DFT results

When Mn2AlB2 MAB phase (space group Cmmm) (-2.4% (100) biaxial strain) is calculated with optB88-vdW, the net magnetization is 0.07 μB/atom. When orthorhombic GaVSe4 (space group P2_12_12) is calculated with HSE06, the net magnetization is 0.22 μB/atom. When monoclinic MnPd10 (space group C2/m) is calculated with MS-B86bl, the net magnetization is 0.61 μB/atom. We ran HLE17 on tetragonal Ti4CoAu8Al3 (space group P4/mmm) (at a pressure of 8 GPa) and found that its net magnetization is 0.52 μB/atom. When monoclinic Zr2VS4Te2 (space group Cm) is calculated with r2SCAN+SOC, the net magnetization is 0.15 μB/atom. When Co3Ni4 (space group I4/mmm) (+0.8% uniaxial strain along [001]) is calculated with PBEsol, the net magnetization is 1.03 μB/atom. We ran optPBE-vdW on TiInF6 (space group R-3m) and found that its net magnetization is 0.00 μB/atom. We ran LDA+SOC on orthorhombic MnPdP (space group Pmmn) (moments alternating up-down-up-down) and found that its net magnetization is 0.00 μB/atom.